Simulation summary

Task: estimate the HISS result for substitutional In on the As site near the In-terminated InAs(001) surface covered with HfO$_{2}$ (8.2 Å into the InAs from interface 1, the upper cation-terminated (001) face of InAs against HfO2, at a site bonded to 4 In) (remark: one site in one model; one charge is only metastable; includes a wider rearrangement of the stack; not converged with the cell's size; the same calculation in HSE06 missed its lab check).
Answer: (+3/+2) charge transition level above the VBM of InAs -0.19 eV